DFT results

[HSE06] monoclinic ZrO2, Nb-Sc pair (NbZr–ScZr), charge +1, spin 1/2, about C1 symmetry, nucleus: Zr with 7 O at 2.06 to 2.26 Å, 2.26 Å from the atom with the most spin (remark: a lower, rearranged state exists; the isotropic part is numerically unsure by about 3 MHz; the isotropic part lacks core polarization): isotropic ⁹¹Zr hyperfine coupling a = 10.0 MHz
[HSE06] InGaZnO4 [P2/m, No. 10], N-H pair (N_O–H_i), cation-ordered structure, O site coordinated by 2 Ga + 2 Zn, average distance 2.03 Å, total magnetic moment 1 μB for q = +1 and 0 μB for q = 0, metastable configuration for q = 0 (remark: one charge is never the lowest (negative U); the pair isn't bound at some charges): transition level above valence band (+1/0) = 1.39 eV, transition level below conduction band (+1/0) = 1.63 eV
[rev-vdW-DF2] low-cristobalite SiO2(101) (single-silanol coverage: 4.9 nm⁻²), band of the Si-O stretch of OH bonded to Si (mixed with the bend of OH bonded to Si; motion of the slab's own bonds; 5 modes per cell) at the reacting site before the step O-H* + Hf(MeCp)2Me(OMe) → O-Hf(MeCp)2(OMe)* + CH4, cell covering 1.6 square nanometres: mean length of the stretching bonds = 1.644 Å
[HSE06] ordered Mg0.5Zn0.5Se [P-4m2, No. 115], O at an interstitial site (O_i), chemically ordered alloy (remark: a lower state may be missing; this method missed its lab check): highest stable charge = 1 e, lowest stable charge = -2 e
[r2SCAN] Ta2N [P-31m, No. 162], In at an interstitial site (In_i) (remark: not checked against measurements): solution energy (against bulk In) = 9.13 eV
[DD-PBE0 + transition-state theory with r²SCAN prefactors] hydrogen interstitial (H_i) in a-In-Ga-Zn-O with In:Ga:Zn = 1:3:2, simulation cell of 168 atoms, sample ID 8 (remark: a learned potential made the glass; the activation energy is too high, to judge by measurements): log10 of the diffusivity's Arrhenius prefactor in cm²/s (charge +1, 100 to 400 °C) = -1.4
[r²SCAN + T-matrix] cubic BAs [F-43m], F on As's site, charge +1, 1 unpaired electron, F relaxed off the site (remark: not checked against measurements; leaves out scattering by the defect's spin or reorientation): lowest resonant phonon-scattering frequency (sharp or broad, from the scattering phase shifts) = 3.6 THz
[HSE06] 2H-AlN, C-Ti pair (CN–TiAl), charge +1, spin 1/2, about C3v symmetry, nucleus: Al with 4 N at 1.89 to 1.90 Å, 4.32 Å from the atom with the most spin, mean of 6 alike (remark: the sign means little, as η is near 1): quadrupole coupling eQVzz/h of ²⁷Al = 1.20 MHz, field-gradient asymmetry η = 1
[r²SCAN+rVV10] β-Si3N4(0001) with 6.0 NH2 and 6.0 NH per nm², Si atom (in C2H7NSi; bonded to H and N, and to N of the surface) of the adsorbed product of the step N-SiH(NMe2)2* + H → N-SiH(NMe2)* + HNMe2 (earlier: SiH(NMe2)3 binds at N-H and loses NMe2 as HNMe2), coverage 0.67 per nm² (remark: the product may have lower forms): bond length Si-H = 1.50 Å, bond length Si-N = 1.74 Å, bond length Si-N (to the surface) = 1.71 Å, height above the adsorbate-free surface's top heavy atom = 1.6 Å
[RPBE ΔSCF on r²SCAN+rVV10 geometries] uncovered (0001) face of ruthenium, C atom (in C2H6N; bonded to 3 H and N; one of 2 alike) of reacted Ta(NMe2)5 (split into C8H24N4Ta (on Ru) and C2H6N (on Ru)), coverage 0.99 × 10¹⁴ cm⁻² (remark: not checked against measurements; other products may be lower): core-level C 1s binding-energy shift (relative to C bonded to 3 H and N in gaseous Ta(NMe2)5, after adding the adsorbate-free surface's work function) = -0.41 eV
[r2SCAN] diffusion of the interstitial H along the (211) twin boundary in C11b MoSi2 (remark: not checked against measurements): migration barrier (along [1-20]) = 0.43 eV, migration barrier (along [21-5]) = 0.43 eV, migration barrier in the easiest direction minus the bulk's = 0.07 eV, migration barrier in the easiest direction minus the bulk's, plus the segregation energy = -0.59 eV
[PBEsol on r²SCAN geometries] iridium interstitial in amorphous La2O3, in charge state +2, E_F = (E_VBM + E_CBM)/2, averaged over the most favourable site per cell (remark: not checked against measurements; a learned potential made the glass; the glass settled further in some cells): solution energy (against bulk Ir) = 1.72 eV, solution energy (against a free Ir atom) = -6.65 eV